Calculated properties

When Al8Te2Se3S3 (space group P3m1) is calculated with optB88-vdW (remark: doubtful: it includes the strain energy of another functional's geometry), the ΔEf is -0.85 eV per atom.

When TiSiC2 (space group P63mc) is calculated with DFT (PBE) (remark: doubtful), the hole eff. mass (directional harmonic avg.) is 1.630 m_e.

When MnHgSSe (space group R3m) is calculated with AM05 (remark: doubtful: it relaxed to a cell whose proportions differ from the given one's by over 8%), the total magnetic moment per atom is 0.67 μ_B/atom.

When ScYAl2O6 (space group P3m1) is calculated with DFT (PBE), the hole eff. mass (directional harmonic avg.) is 1.294 m_e.

When Co2TiZrAs2 (space group P-4m2) is calculated with DFT-LDA (remark: doubtful), the electron band mass is 2.00 m_e.

When PtCoLaSi2 (space group I-4m2) (at the lattice parameters of LaCoCuSi2) is calculated with DFT (PBEsol), the total magnetic moment per atom is 0.21 μ_B/atom.

When GaScO3 (space group P6_3/mmc) is calculated with DFT (PBE), the volume per atom is 11.4 Å³ per atom.

We ran DFT (PBEsol) on TiKRbCl6 (space group F-43m) (+1% uniaxial strain parallel to [001]) and found that its crystal density is 2.705 g cm⁻³, its avg. NN distance rNN is 2.585 Å, its minimum first-shell coordination distance d_min of Ti is 2.334 Å, its longest Ti bond length in the first coordination shell is 2.340 Å and its mean strain normal to the load axis is -0.313 %.